Computed values

Calculations on C2/m Al2O3(100) on R-3m B6O(10-11) with r²SCAN+rVV10 yield an ideal work of separation of 1.12 J/m², a d$_{min}$ (film–substrate) of 1.57 Å and an interface dipole potential step ΔV of -2.03 eV. Calculations on a film of Sn on CdSe(000-1) with r²SCAN with HSE06 band edges (remark: this method failed a lab check: a barrier's change between two contacts on one III–V crystal; this method failed a lab check: a barrier's change between two nitrides or other such compounds on Si or Ge) yield a Schottky barrier to the conduction band of -0.200 eV and a Schottky barrier to the valence band of 1.61 eV. Calculations on Cr$_{5}$B$_{3}$(101) (I4/mcm) deposited on ZnSnP$_{2}$(100) (I-42d) with r²SCAN+rVV10 with HSE06 band edges (remark: this method failed a lab check: a barrier's change between two metals on one substrate) yield a Schottky barrier to the conduction band of 0.980 eV and a Schottky barrier to the valence band of 0.737 eV. With DFT-r2SCAN, we obtain for the (10-12) surface of Ta3CoB5 (R32) (no spin) an electron work function of 4.47 eV.